At the DFT (LDA) level, the Ruddlesden-Popper phase Ba4Zr3O10 (stress-free, space group Cmce) (remark: this method missed its lab check; its symmetry isn't settled; one mode may be slightly unstable) shows a calculated band gap of 3.22 eV.